| Formula | Symmetry | Theory | ε2 at 0.5 eV excluding the intraband (Drude) term | ε2 at 0.75 eV excluding the intraband (Drude) term | ε2 at 1 eV excluding the intraband (Drude) term | ε2 at 1.25 eV excluding the intraband (Drude) term | ε2 at 1.5 eV excluding the intraband (Drude) term | ε2 at 2 eV excluding the intraband (Drude) term |
|---|---|---|---|---|---|---|---|---|
| LaZr4N6 | Cmcm | DFT (r2SCAN) | 9.1 | 17 | 8.6 | 5.5 | 1.4 | 0.80 |